DFT results

Compound & Space group & Case & Theory & Remark & Result \\
\hline
F-terminated amorphous Al2O3 (7.2 F nm⁻²) & - & reaction MoOCl4 → MoOCl3* + Cl*, surface cell area 1.11 nm² & HSE06-D3(BJ)//r²SCAN+rVV10 & r2SCAN+rVV10 missed its lab check on barriers; one patch of a glass that a learned potential made; the slab has a lower form & ΔE‡ relative to the separated reactants -0.94 eV \\
α-quartz silicon dioxide & No. 154 & Na replacing Si & r²SCAN with HSE06 band edges & not converged with the cell's size; an unsure finite-size correction; the host's gap may be too narrow; the carriers probably lie mostly on the host's atoms & (+/3+) defect level above the top of the valence band 0.87 eV; (+/3+) defect level below the bottom of the conduction band 6.92 eV \\
aqueous cleavage of the Si-Br bond of Si(SiH3)3-Br (a cluster model of silicon after a halogen's etch) by HO2⁻ (keeping its O-O bond) & - & 3 additional explicit water molecules, 1 M etchant, associative mechanism & ωB97M-V/SMD//B3LYP-D4 & this method missed its lab check & Gibbs free energy of the reactant complex relative to the separated reactants at 25 °C 30.9 kJ mol⁻¹; Gibbs free energy of the intermediate (adduct) relative to the separated reactants at 25 °C -4.4 kJ mol⁻¹; relative Gibbs energy of TS2 (Si-Br cleavage and H transfer, 25 °C, separated reactants = 0) 4.1 kJ mol⁻¹; product-complex free energy at 25 °C, referenced to the free reactants -68.3 kJ mol⁻¹ \\
low-density a-InGaZnO4 (ρ = 5.24 g/cm³) & - & O atom (bonded to 2 In and 1 Zn; to 2 In and 2 Zn without the defect; 3.76 Å from the defect) at interstitial H (charge -1; as a hydroxyl; nearest metals Zn at 2.4 Å, Zn at 2.4 Å, Ga at 2.7 Å, In at 3.0 Å and Zn at 3.4 Å) & r2SCAN meta-GGA & such values missed their lab check; a learned potential made the glass; metals trap two of the electrons, and in HSE06 such forms are almost never as stable as charge +1; includes a lasting rearrangement of the glass & NQCC C_Q for ¹⁷O 5.29 MHz; asymmetry parameter of the nuclear quadrupole interaction 0.47 \\